Calculations on the silicon–titanium complex (Si_Al–Ti_Al) in w-aluminum nitride (charge 0, spin 1, about C1 symmetry, nucleus: Al with 4 N at 1.83 to 1.90 Å, 3.16 Å from the atom with the most spin) with DFT-HSE06 (remark: the isotropic part lacks core polarization) yield a ²⁷Al Fermi contact coupling A_iso of 11.1 MHz and a ²⁷Al dipolar hyperfine coupling b (A_∥ = a_iso + 2b) of 0.83 MHz.